Calculated properties

compound & space group & case & method & density [g/cm³] & cohesive energy [eV/atom] & states at Fermi level [per eV per atom] & measured \\
\hline
Nb2GeC MAX phase & P63/mmc & no spin & r2SCAN & 7.82 & 6.69 & 0.326 & Nb2GeC (P63/mmc): density = 7.7 g/cm³ (theoretical density from lattice parameters) \\